First-principles data

## cubic RbPaS$_{3}$ (space group Pm-3m)
r2SCAN+rVV10 results
D$_{calc}$: 4.77 g cm⁻³
cohesive energy: 5.19 eV/atom

## orthorhombic K$_{2}$MnSe$_{2}$ (space group Ibam)
PBE results
D$_{calc}$: 3.18 g cm⁻³
ΔE vs. competing phases: -35 meV/atom
cohesive energy: 3.16 eV/atom

## Li11Ni4Te3O19 (space group P1)
r2SCAN+U results
D$_{calc}$: 4.74 g cm⁻³
ΔE vs. competing phases: 43 meV/atom

## rhombohedral LaAuO (space group R-3m)
PBE results
D$_{calc}$: 8.97 g cm⁻³
ΔE vs. competing phases: 71 meV/atom
cohesive energy: 5.62 eV/atom

## LuTaO4 (space group P2/c)
PBE results
D$_{calc}$: 9.14 g cm⁻³
ΔE vs. competing phases: -57 meV/atom
cohesive energy: 7.35 eV/atom
expt.: LuTaO4 (phase not stated): density 9.75 g/cm³

## monoclinic V$_{3}$O$_{5}$ (space group Cc)
r2SCAN+U results
D$_{calc}$: 4.69 g cm⁻³
expt.: V3O5 (Magnéli phase, P2/c): density 4.76 g/cm³

## NaFeTcCl6 (space group C2, no. 5)
r2SCAN+U results
D$_{calc}$: 3.07 g cm⁻³
ΔE vs. competing phases: 41 meV/atom

## Na2TiBr6 (space group R3)
r2SCAN+rVV10 results
D$_{calc}$: 3.68 g cm⁻³
cohesive energy: 3.27 eV/atom

## LiVSi$_{2}$O$_{6}$ pyroxene
r2SCAN+U results
D$_{calc}$: 3.36 g cm⁻³
ΔE vs. competing phases: -14 meV/atom

## Fe3CoB2 (space group Cmmm)
r²SCAN results
D$_{calc}$: 7.64 g cm⁻³
cohesive energy: 5.41 eV/atom
total density of states (TDOS) at E$_{F}$: 0.547 per eV per atom

## orthorhombic SrPtGe (space group Pnma)
r²SCAN results
D$_{calc}$: 9.12 g cm⁻³
ΔE vs. competing phases: 142 meV/atom
cohesive energy: 4.64 eV/atom
total density of states (TDOS) at E$_{F}$: 0.49 per eV per atom

## tetragonal CsTl$_{2}$AlF$_{6}$ (space group I4/mmm)
r²SCAN results
D$_{calc}$: 6.17 g cm⁻³
cohesive energy: 4.28 eV/atom

## tetragonal CsCuO (space group I4/mmm)
r²SCAN results
D$_{calc}$: 4.80 g cm⁻³
ΔE vs. competing phases: -55 meV/atom
cohesive energy: 3.54 eV/atom

## orthorhombic VMoS$_{2}$Br$_{2}$ (space group Imm2)
r2SCAN+D4 results
D$_{calc}$: 5.01 g cm⁻³
ΔE vs. competing phases: 89 meV/atom

## orthorhombic Tl$_{2}$AgAsS$_{4}$ (space group Fddd)
r2SCAN+rVV10 results
D$_{calc}$: 5.76 g cm⁻³
ΔE vs. competing phases: 42 meV/atom
cohesive energy: 3.16 eV/atom

## Au2TiAl (space group Fm-3m)
r²SCAN results
D$_{calc}$: 11.81 g cm⁻³
cohesive energy: 4.24 eV/atom
total density of states (TDOS) at E$_{F}$: 0.45 per eV per atom